crystal	space group	system	theory	AMSET input high-frequency relative permittivity
monoclinic NaSbS$_{2}$	C2/c	temperature: 300, bands: hse06, carriers: holes, doping: 19	perturbation theory (r2SCAN)	6.9
NaLuSe2	R-3m	-	perturbation theory (r2SCAN)	5.5
tetragonal PbTiO$_{3}$	-	temperature: 300, bands: hse06, carriers: holes, doping: 19	perturbation theory (r2SCAN)	6.4
Ag2ZnSiS4	Pc	temperature: 300, bands: hse06, carriers: holes, doping: 19	perturbation theory (r2SCAN)	5.8